DFT results

1. the reaction CH3C(O)CCHC(CCH)CH(CH)CH2* + O* → CH3C(O)CCHC(CCH)CH(C)CH2* + OH* on Ru(10-15): RPBE//rev-vdW-DF2 reaction barrier referenced to the separately adsorbed reactants 1.57 eV
2. reaction of adsorbed C6H6 with adsorbed O to form adsorbed cyclic CCHCHCHCHCH and adsorbed OH on Ir(111): optB88-vdW//rev-vdW-DF2 (remark: the same calculation in rev-vdW-DF2 missed its lab check) reaction barrier referenced to the separately adsorbed reactants 1.89 eV
3. the reaction CH3CHO* + O* → CH2CHO* + OH* on Mo(110): RPBE//rev-vdW-DF2 reaction barrier referenced to the separately adsorbed reactants 1.54 eV
4. reaction between adsorbed Rh(acac)3 and one O adatom that leaves Rh(CH3C(O)CHC(CH2)O)(acac)2 and OH bound to Rh(111), acac: acetylacetonate: optB88-vdW//rev-vdW-DF2 (remark: the same calculation in rev-vdW-DF2 missed its lab check; the barrier may be too low, as DFT didn't follow the whole path) reaction barrier referenced to the separately adsorbed reactants 1.04 eV
5. step in which adsorbed AlH(CH3)2I and adsorbed TaI4 react to give adsorbed Al(CH3)2I and adsorbed TaHI4 on Al-terminated Al3Ta(110): RPBE//rev-vdW-DF2 (remark: close to its periodic image, so may depend on the cell's size; only an estimate, as no saddle converged; further bonds break past the saddle) reaction barrier referenced to the separately adsorbed reactants 1.79 eV
6. the reaction CH3CH(CH2)NC* + O* → CH3C(CH2)NC* + OH* on Ni(111): optB88-vdW//rev-vdW-DF2 (remark: the same calculation in rev-vdW-DF2 missed its lab check) reaction barrier referenced to the separately adsorbed reactants 1.00 eV
7. the reaction Al(CH3CH(CH2)CH3)3* + TiBr4* → Al(CH3CH(CH2)CH3)3Br* + TiBr3* on Al-terminated γ-TiAl(110): r²SCAN+rVV10//rev-vdW-DF2 (remark: the same calculation in rev-vdW-DF2 missed its lab check; the energy of spin polarization is rev-vdW-DF2's; the saddle is only one stage's, and another may be higher; DFT didn't follow the whole path; the slab's lower magnetic state isn't used) reaction barrier referenced to the separately adsorbed reactants 0.79 eV
8. Langmuir–Hinshelwood step Ir(CH2CHCH2)* + H* → Ir* + CH3CHCH2* on the Al/Ir-terminated (110) face of IrAl: rev-vdW-DF2 (remark: this method missed its lab check; a much lower path may exist) reaction barrier referenced to the separately adsorbed reactants 1.37 eV
9. *CH3C + *O → *CH2C + *OH on Pt(111): r²SCAN+rVV10//rev-vdW-DF2 (remark: the same calculation in rev-vdW-DF2 missed its lab check) reaction barrier referenced to the separately adsorbed reactants 1.61 eV
10. formation of CH3CH(CH3)CH3* and Ti(CH3)Cl2* from Ti(CH3CH(CH2)CH3)(CH3)Cl2* and H* on the Al termination of Al3Ti(110): r²SCAN+rVV10//rev-vdW-DF2 (remark: the same calculation in rev-vdW-DF2 missed its lab check) reaction barrier referenced to the separately adsorbed reactants 0.87 eV
11. the reaction TaNI* + H* → TaN* + HI* on N-terminated ε-TaN(10-11): r²SCAN+rVV10//rev-vdW-DF2 (remark: the same calculation in rev-vdW-DF2 missed its lab check; may include the slab's own magnetism; only an estimate, as no saddle converged) reaction barrier referenced to the separately adsorbed reactants 2.68 eV
12. surface reaction H2* + O* → OH* + H* on the Si-terminated Mo3Si(110) surface: RPBE//rev-vdW-DF2 reaction barrier referenced to the separately adsorbed reactants 0.49 eV